Simulation summary

Mg6In8Ga (R-3) by PET-MAD-S 1.6 (machine-learned potential) => mean atomic volume 23.5 Å^3/atom
rhombohedral AgPd<sub>2</sub>IrO<sub>6</sub> (R3) by SevenNet-0 (machine-learned potential) => mean atomic volume 12.1 Å^3/atom